DFT results

GGA-PBEsol run on tetragonal Cr7Ge (space group I4/mmm) (remark: doubtful) finished: crystal density = 7.864 g/cm³, avg. NN distance rNN = 2.431 Å, unit cell dimension a = 4.014 Å, unit-cell edge length c = 11.44 Å, average distance from the Cr site to its first coordination shell = 2.576 Å
r2SCAN meta-GGA run on tetragonal CoNiRh4Zn6 (space group I4/mmm) finished: crystal density = 9.876 g/cm³, avg. NN distance rNN = 2.545 Å, unit cell dimension a = 4.208 Å, unit-cell edge length c = 17.50 Å, average distance from the Co site to its 8 nearest neighbors = 2.516 Å